Simulation summary

Task: estimate the scalar-relativistic ωB97M-V result for an isolated pair of neutral S and Pb atoms (lowest electronic state found, classical scattering by the repulsive part of the potential, by centre-of-mass energy) (remark: not checked against measurements).
Answer: MTCS at 100 eV 4.48 Å², MTCS at 300 eV 2.76 Å², MTCS at 1000 eV 1.49 Å² and MTCS at 3000 eV 0.753 Å²

Q: What does r²SCAN with half a core hole give for an O atom (neighbours Zn at 1.99 Å (which has 4 O), Zn at 1.99 Å (4 O), Ga at 2.05 Å (5 O), In at 2.10 Å (5 O)) in amorphous In-Ga-Zn-O (In:Ga:Zn = 5:1:3) (melt-quench model no. 3, without defects, 1 eV smearing, energy calibration from the experimental ZnO peak position) (remark: such values missed their lab check; a learned potential made the glass)?
A: The O K-edge absorption onset at a cross section of 0.25 Mb is 531.79 eV, the normalized first moment of the O K-edge XAS spectrum over 528–548 eV is 539.08 eV, the E_peak (O K-edge XAS, peak 1 of 4) is 534.1 eV, the O K-edge NEXAFS peak energy (2nd peak out of 4) is 538.2 eV, the E_peak (O K-edge absorption, peak 3 of 4) is 540.7 eV and the energy position of peak 4 of 4 in the O K-edge X-ray absorption near-edge structure is 543.5 eV.

Q: What does RPBE + Boltzmann transport with electron-phonon scattering give for TlPd₂Li (I4/mmm) (remark: the same calculation in r2SCAN missed its lab check on Hall coefficients for a constant mean free path; so anisotropic that a polycrystal's value can lie far from the mean)?
A: The ordinary RH at 295 K (H ∥ a, low-field limit, negative if electron-like) is -1.09 ×10⁻¹⁰ m³/C, the 295 K low-field ordinary Hall coefficient (B along c, electrons negative, holes positive) is 0.808 ×10⁻¹⁰ m³/C, the orientationally averaged weak-field ordinary Hall coefficient at 295 K is -0.455 ×10⁻¹⁰ m³/C and the Hall mobility μH limited by electron-phonon scattering (T = 295 K, from orientationally averaged quantities) is 7.7 cm2/V·s.

Task: estimate the r²SCAN+rVV10 result for the etch step *GaF3 + HCl(g) → *GaF3-Cl + H (on 1 O) (HCl splitting its H-Cl bond) on fluorinated β-Ga2O3(010), with 2.9 terminal F and 8.7 bridging F per nm² (cell area 1.37 nm²) (remark: not checked against measurements; other bonds change too; the product isn't quite the equation's; the surface is metastable, as it has a lower form).
Answer: reverse barrier height 1.72 eV

Task: estimate the GGA-PBEsol result for an ordered alloy formed by replacing 1 out of every 4 Ga atoms with Al in gallium arsenide (GaAs) (F4̄3m) (neutral Ga₃AlAs₄ supercell, space group P4̄3m, (111)[112̄] shear, all other stress components relaxed).
Answer: shear stress based on instantaneous area at a shear strain γ of 1.4% 0.48 GPa, shear stress based on instantaneous area at a shear strain γ of 3.5% 1.15 GPa, shear stress based on instantaneous area at a shear strain γ of 7% 2.14 GPa, shear stress based on instantaneous area at a shear strain γ of 10.5% 2.98 GPa, shear stress based on instantaneous area at a shear strain γ of 14% 3.67 GPa and shear stress based on instantaneous area at a shear strain γ of 17.5% 4.23 GPa

Q: What does r²SCAN ΔSCF on r²SCAN+rVV10 geometries give for a Hf atom (bonded to 4 Cl, and to N of the surface) of intact adsorbed HfCl4 on (0001) face of beta-Si₃N₄ bearing 6.0 NH₂ and 6.0 NH species per square nanometre (θ = 0.67 nm⁻²) (remark: not checked against measurements; less sure for a transition metal in a compound)?
A: The Hf 4f7/2 BE shift, initial-state part (reference: Hf bonded to 4 Cl in gas-phase HfCl₄) is -1.47 eV.

Q: What does ωB97X-D3(BJ) give for the product complex of the gas-phase protolysis Co(acac)2 + HCl → Co(acac)Cl + Hacac (quartet; Hacac: acetylacetone (enol), acac: acetylacetonate)?
A: The H–O distance (bond formed in the reaction) is 1.00 angstrom and the H–O Mayer BO (bond made in the reaction) is 0.90.

Task: estimate the r²SCAN result for an O atom (bonded to 1 In and 3 Zn; to 2 In and 2 Zn without the defect; 2.81 Å from the defect) at an O vacancy (charge 0; the missing O was bonded to 3 In and 1 Ga; nearest metals In at 2.2 Å, Ga at 2.2 Å, In at 2.4 Å, In at 2.8 Å and In at 3.0 Å) in low-density amorphous structure of InGaZnO₄ at 5.53 grams per cubic centimetre (remark: not checked against measurements; a learned potential made the glass; with the core hole its sign may differ).
Answer: O 1s binding energy shift in the initial-state approximation, relative to the O mean in the pristine film 0.04 eV and initial-state contribution to the O 1s binding energy shift, referenced to the same atom with no defect present 0.23 eV

Task: estimate the HSE06 (partly with r²SCAN force constants) + T-matrix and Boltzmann transport result for a Fe interstitial in 4H-silicon carbide (P6₃mc) (4H polytype, +2 charge state, defect concentration 1×10²⁰ cm⁻³, free-carrier scattering neglected) (remark: the same calculation in r2SCAN missed its lab check on dopants that give free carriers; the defect's scattering is probably a little low).
Answer: in-plane (⊥ c) lattice thermal conductivity at 300 K 243 W m-1 K-1 and lattice thermal conductivity along the c axis at 300 K 212 W m-1 K-1

Q: What does r²SCAN give for an In atom (bonded to 6 O; 2.66 Å from the defect) at interstitial H (charge +1; as a hydroxyl; nearest metals Zn at 2.3 Å, Zn at 2.3 Å, Zn at 2.5 Å, In at 2.6 Å and In at 2.7 Å) in amorphous In-Ga-Zn-O (In:Ga:Zn = 3:1:2) (remark: such values missed their lab check, which had only other elements; a learned potential made the glass)?
A: The quadrupole coupling constant C_Q of ¹¹⁵In is -116 MHz and the electric-field-gradient (EFG) asymmetry η is 0.67.

Q: What does HSE06+rVV10 on r²SCAN+rVV10 geometries give for one Nb atom on free-standing monolayer 1H-MoS2 with two S vacancies, one in each face and as close as they can be (remark: the same calculation in r2SCAN+rVV10 missed its lab check)?
A: The E_sheet + E_free atom − E_sheet+atom at the most stable site is 5.84 eV, the ΔETS for atom permeation, referenced to the gas-phase atom is -2.43 eV, the energy relative to an adatom on the pristine sheet at its deepest site is -3.15 eV and the energy change from an adatom on the pristine sheet to the transition state for crossing the sheet is 0.26 eV.

Task: estimate the r²SCAN result for V_O near the SiO₂/4H-SiC interface, polar (0001) and (000-1) faces (5.0 Å into the amorphous SiO₂ from interface 1, the Si face (0001) of 4H-SiC against SiO₂, site bonded to 2 Si) (remark: one site in one model; the same calculation in HSE06 missed its lab check).
Answer: Hubbard U of the defect level, U_eff, with q = +1 as the middle charge state -0.97 eV